DFT results

* CH2CHCHC_ads on ruthenium (0001): rev-vdW-DF2 shortest bond from adsorbate C to surface Ru 2.00 Å, longest C-C bond length within the adsorbate 1.45 Å, longest C-H bond length within the adsorbate 1.10 Å